Computed values

Hf5Ga2C3 in No. 166 | r2SCAN | V/N: 15.5 Å^3/atom
CaSc2O4(001) [Pnma] grown on SnO2(100) [P42/mnm] | r2SCAN+rVV10 | ideal work of separation: 1.72 J m-2 | shortest distance across the interface: 2.03 Å | interface dipole (ID): -1.25 eV
SiGe (Ge fraction 0.71875)/Si0.65625Ge0.3125Sn0.03125 heterostructure, (001) orientation, at the in-plane lattice constant of Ge | HSE06 + SOC | conduction band offset (Si0.65625Ge0.3125Sn0.03125 relative to Si0.28125Ge0.71875): -0.323 eV | valence band offset (Si0.28125Ge0.71875 relative to Si0.65625Ge0.3125Sn0.03125): 0.184 eV | calculated E_g(Si0.28125Ge0.71875): 0.774 eV | calculated E_g(Si0.65625Ge0.3125Sn0.03125): 0.636 eV
LaSe(100) [Fm-3m] grown on InP(110) [F-43m] | r2SCAN+rVV10 | shortest distance across the interface: 2.93 Å | interface dipole (ID): -2.08 eV
orthorhombic perovskite-structured SrHfO3(001)/La(111) interface | r2SCAN+rVV10 (remark: this method failed a lab check: a work of adhesion's change between two substrates) | ideal work of separation: 1.51 J m-2 | adhesion work (no more than twice the surface energy of the metal): 1.51 J m-2 | equilibrium wetting angle θ_eq: 39.7 °
GeS(001) [Pnma]/CdP2(100) [Pna21] | r2SCAN+rVV10 with HSE06 band edges | valence band offset (GeS relative to CdP2): 0.269 eV | conduction band offset (GeS relative to CdP2): -0.160 eV
matlockite-structured LaOCl(001)/Au(111) interface | r2SCAN+rVV10 (remark: this method failed a lab check: a work of adhesion's change between two substrates) | ideal work of separation: 0.390 J m-2 | adhesion work (no more than twice the surface energy of the metal): 0.387 J m-2 | equilibrium wetting angle θ_eq: 133 °
CoGa2Al6 in No. 189 | r2SCAN | G-modulus: 44 GPa | tensile modulus: 113 GPa
P63/m Ti3Se4(11-20) on Fm-3m Cu(110), fit 2 | r2SCAN+rVV10 | ideal work of separation: 1.24 J m-2 | shortest distance across the interface: 2.29 Å | contact potential difference (CPD): -0.0902 eV
Sr3SiO(010) [Pnma]/SrCaSn(100) [Pnma] | r2SCAN+rVV10 with HSE06 band edges | valence band offset (Sr3SiO relative to SrCaSn): 0.403 eV | conduction band offset (Sr3SiO relative to SrCaSn): 0.468 eV
Hf3Co2Zn3 in No. 189 | r2SCAN | mass density: 10.92 g cm⁻³ | energy above the lowest-energy combination of other phases: 55 meV/atom | E_coh per atom: 4.39 eV atom⁻¹ | DOS(E_F): 0.62 per eV per atom
Fddd Ag2SO4(011) on F-43m SiGe(110) | r2SCAN+rVV10 with HSE06 band edges | valence band offset (Ag2SO4 relative to SiGe): -2.99 eV | conduction band offset (Ag2SO4 relative to SiGe): -0.836 eV